- α-quartz silicon(IV) oxide, complex of a P-on-Si substitution and a Sn-on-Si substitution, net spin moment: 1 μB for charge 0, 0 μB for charge -1, metastable defect configuration for charge 0: HISS (remark: one vibration describes it poorly; such values missed their lab check) dimensionless Huang–Rhys coupling constant S for the defect relaxing in charge state 0 from its charge -1 geometry 57, effective vibrational energy ħΩ of the charge 0 state along the 0/-1 configuration coordinate 27 meV, dimensionless Huang–Rhys coupling constant S for the defect relaxing in charge state -1 from its charge 0 geometry 66, effective vibrational energy ħΩ of the charge -1 state along the 0/-1 configuration coordinate 25 meV, luminescence band width at 0 K for capture of an electron by the defect with charge 0 0.54 eV, 0 K emission peak width (FWHM) for capture of a VBM hole by the -1 charge state 0.53 eV